DFT results

Within LAK with a full core hole on r²SCAN geometries, an O atom (neighbours Ga at 1.91 Å (which has 4 O), Zn at 1.93 Å (4 O), Zn at 2.13 Å (4 O), In at 2.18 Å (3 O); 2.52 Å from the defect) at an O vacancy (charge 0; the missing O was bonded to 3 In and 1 Zn; nearest metals In at 1.3 Å, In at 2.1 Å, Zn at 2.2 Å, In at 2.9 Å and Ga at 3.0 Å) in amorphous InGaZnO4 (1 eV broadening, energy scale calibrated to ZnO's measured peak) (remark: not checked against measurements; a learned potential made the glass) is found to have a cross section at the 1st of 2 maxima in the O K-edge NEXAFS spectrum of 1.02 Mb and a maximum cross-section σ_max of O K-edge absorption peak 2 of 2 of 1.08 Mb.